Computed values

crystal; system; functional; remark; result
bare amorphous InGaZnO4; "O atom (in ClMoO2; bonded to Mo, and to Ga of the surface) of reacted MoO2Cl2 (split into ClMoO2 (on Ga and O) and Cl (on Zn)), coverage 0.86 per nm²"; HSE06 ΔSCF on r2SCAN+rVV10 geometries; "its lab check passed, but had no case like this; one small patch, and a learned potential made the glass; other products may be lower"; "core-level O 1s binding energy (from the vacuum level of the adsorbate-free surface, calibrated to one measured line) 538.19 eV; core-level O 1s binding-energy shift (relative to the substrate's own line) 2.14 eV"
a-SiO₂ with CH₃ bonded to surface Si at 4.1 groups/nm²; "O atom (in C4H8O; bonded to C, and to Si of the surface) of reacted butanal (turned into C5H11O (with CH3 from the slab, on Si)), surface coverage 0.69 nm⁻²"; PBEsol ΔSCF on r2SCAN+rVV10 geometries; "its lab check passed, but had no case like this; one small patch, and a learned potential made the glass; other products may be lower"; "core-level O 1s binding energy (from the vacuum level of the adsorbate-free surface, calibrated to one measured line) 536.80 eV; core-level O 1s binding-energy shift (relative to the substrate's own line) -0.51 eV"
non-crystalline HfO₂ carrying 6.7 OH per nm² of surface; "surface O atom (bonded to 3 Hf, and to Cl of the adsorbate; 2.5 Å below the adsorbate-free surface's top heavy atom) beside intact adsorbed ClF3, surface coverage 0.84 nm⁻²"; PBEsol ΔSCF on r2SCAN+rVV10 geometries; "its lab check passed, but had no case like this; one small patch, and a learned potential made the glass; at best metastable, as a reacted form is lower"; "core-level O 1s binding energy (from the vacuum level of the adsorbate-free surface, calibrated to one measured line) 535.35 eV; core-level O 1s binding-energy shift (relative to the substrate's own line) 0.84 eV"
Si(111), with one CH3 on each top Si atom; O atom (bonded to 2 Si of the surface) of reacted H2O2 (split into H2O (with no bond to the surface) and O (on Si)), coverage 0.87 per nm²; r2SCAN ΔSCF on r2SCAN+rVV10 geometries; other products may be lower; core-level O 1s binding energy (from the vacuum level of the adsorbate-free surface, calibrated to one measured line) 534.84 eV
(110) surface of molybdenum with a 2×1 superstructure of oxygen in threefold hollows at half-monolayer coverage; "O atom (bonded to H and C; donating an H bond to O) of intact adsorbed HCOOH, surface coverage 0.89 nm⁻²"; r2SCAN ΔSCF on r2SCAN+rVV10 geometries; at best metastable, as a reacted form is lower; core-level O 1s binding energy (from the Fermi level, calibrated to one measured line) 533.29 eV
non-crystalline Al₂O₃ carrying 7.2 OH per nm² of surface; "surface O atom (bonded to 3 Al, and to Al of the adsorbate; 1.6 Å below the adsorbate-free surface's top heavy atom) beside reacted AlMe3 (split into C2H6Al (on O) and CH3 (on Al)), surface coverage 0.90 nm⁻²"; HSE06 ΔSCF on r2SCAN+rVV10 geometries; "its lab check passed, but had no case like this; one small patch, and a learned potential made the glass; the surface is metastable, as it has a lower form; other products may be lower"; "core-level O 1s binding energy (from the vacuum level of the adsorbate-free surface, calibrated to one measured line) 536.17 eV; core-level O 1s binding-energy shift (relative to the substrate's own line) 0.18 eV"
(2×2)-O_hcp/Ru(0001) at θ_O = 0.25; "surface O atom (bonded to 3 Ru, and to Ti of the adsorbate; 0.1 Å above the adsorbate-free surface's top heavy atom) beside intact adsorbed Ti(NMe2)4, surface coverage 0.99 nm⁻²"; RPBE ΔSCF on r2SCAN+rVV10 geometries; its lab check passed, but had no case like this; core-level O 1s binding energy (from the Fermi level, calibrated to one measured line) 530.91 eV
(2×1)-reconstructed Si₀.₅Ge₀.₅(100) with each dimer atom capped by a single H; "O atom (in ClMoO2; bonded to Mo; one of 2 alike) of the adsorbed product of the step Si-H* + MoO2Cl2 → Si-MoO2Cl* + HCl, surface coverage 0.82 nm⁻²"; PBEsol ΔSCF on r2SCAN+rVV10 geometries; "its lab check passed, but had no case like this; one random arrangement of the alloy; the product may have lower forms; less sure, as electrons probably drifted into a level that the hole pulls down"; core-level O 1s binding energy (from the vacuum level of the adsorbate-free surface, calibrated to one measured line) 535.15 eV
pristine iridium (111) substrate; O atom (bonded to C) of intact adsorbed CO, surface coverage 0.98 nm⁻²; PBEsol ΔSCF on r2SCAN+rVV10 geometries; -; core-level O 1s binding energy (from the Fermi level, calibrated to one measured line) 532.11 eV
bare monoclinic ZrO2(-111); "O atom (in CHO2; bonded to C, and to Zr of the surface; one of 2 alike) of reacted HCOOH (split into CHO2 (on Zr) and H (on O)), coverage 0.75 per nm²"; PBEsol ΔSCF on r2SCAN+rVV10 geometries; "its lab check passed, but had no case like this; other products may be lower"; "core-level O 1s binding energy (from the vacuum level of the adsorbate-free surface, calibrated to one measured line) 537.48 eV; core-level O 1s binding-energy shift (relative to the substrate's own line) 2.14 eV"
amorphous Al2O3 between Ru(0001) electrodes; "O atom (bonded to 4 Al at 1.91 to 1.98 Å; 4.7 Å into the amorphous Al2O3 from the electrode's outer plane) in a stack"; r2SCAN ΔSCF; "atoms' shifts narrowly missed their lab check; one small model of the interface; the stack has a lower, rebuilt form; the oxide's binding energies are probably too high"; core-level O 1s binding energy (from the Fermi level, calibrated to one measured line) 531.78 eV